{"formula": "Ag (110) (Fm-3m)/InP (110) (F-43m) stack", "xc": "r²SCAN+rVV10", "shortest interatomic distance across the interface [Å]": 2.46, "interface dipole potential [eV]": -0.573}
{"formula": "NiAl (111) (Pm-3m)/Ge (111) (Fd-3m) stack, fit 2", "xc": "r²SCAN+rVV10", "shortest interatomic distance across the interface [Å]": 2.32, "interface dipole potential [eV]": 0.176}
{"formula": "Ni (111) (Fm-3m)/AlPO4 (0001) (P3121) stack", "xc": "r²SCAN+rVV10", "shortest interatomic distance across the interface [Å]": 1.97, "interface dipole potential [eV]": -1.18}
{"formula": "TiRe (100) (Pm-3m)/BaMg2As2 (10-11) (P-3m1) stack, fit 2", "xc": "r²SCAN+rVV10", "shortest interatomic distance across the interface [Å]": 2.63, "interface dipole potential [eV]": 1.90}
{"formula": "Fm-3m Pt(111) on Pca21 ZrO2(110)", "xc": "r²SCAN+rVV10", "shortest interatomic distance across the interface [Å]": 2.05, "interface dipole potential [eV]": 1.65}
{"formula": "Rh (111) (Fm-3m)/Ba3P2O8 (0001) (R-3m) stack", "xc": "r²SCAN+rVV10", "shortest interatomic distance across the interface [Å]": 2.72, "interface dipole potential [eV]": 2.93}
{"formula": "Ir3Si (001) (I4/mcm)/Ca3VN3 (100) (Cmcm) stack", "xc": "r²SCAN+rVV10", "shortest interatomic distance across the interface [Å]": 1.97, "interface dipole potential [eV]": 3.23}
{"formula": "In (101) (I4/mmm)/Cu2MgSiS4 (010) (Pmn21) stack", "xc": "r²SCAN+rVV10", "shortest interatomic distance across the interface [Å]": 2.70, "interface dipole potential [eV]": -0.398}
{"formula": "Hf5Te4 (110) (I4/m)/CuS (0001) (P63/mmc) stack", "xc": "r²SCAN+rVV10", "shortest interatomic distance across the interface [Å]": 2.38}
{"formula": "NiAl (110) (Pm-3m)/BiFeO3 (11-20) (R3c) stack", "xc": "r²SCAN+rVV10", "shortest interatomic distance across the interface [Å]": 1.79, "interface dipole potential [eV]": 0.360}
{"formula": "Pt2Si (100) (I4/mmm)/Ba3P4 (110) (Fdd2) stack", "xc": "r²SCAN+rVV10", "shortest interatomic distance across the interface [Å]": 2.36}
{"formula": "Pnnm OsP2(101) on F-43m GaAs(100)", "xc": "r²SCAN+rVV10", "shortest interatomic distance across the interface [Å]": 2.22}
{"formula": "TaN (100) (Fm-3m)/ScVO4 (110) (I41/amd) stack", "xc": "r²SCAN+rVV10", "shortest interatomic distance across the interface [Å]": 2.02, "interface dipole potential [eV]": -2.10}
{"formula": "Fm-3m Ag(110) on I41/amd CaCrO4(101), fit 4", "xc": "r²SCAN+rVV10", "shortest interatomic distance across the interface [Å]": 2.33, "interface dipole potential [eV]": 0.708}
{"formula": "Ti2O (0001) (P-3m1)/SiO2 (001) (P41212) stack, fit 4", "xc": "r²SCAN+rVV10", "shortest interatomic distance across the interface [Å]": 2.00}
{"formula": "TaN (10-11) (P-6m2)/BaSe3 (100) (P-421m) stack, fit 4", "xc": "r²SCAN+rVV10", "shortest interatomic distance across the interface [Å]": 2.39, "interface dipole potential [eV]": -1.32}